- Mo substituting for Co at the Σ11 (113)[1-10] symmetric tilt grain boundary in fluorite CoSi2, substituting on the most open Co site, one solute atom per 0.94 nm²: r2SCAN (remark: not checked against measurements) segregation energy E_seg (zero: solute substituting in bulk CoSi₂, negative: bound) -1.75 eV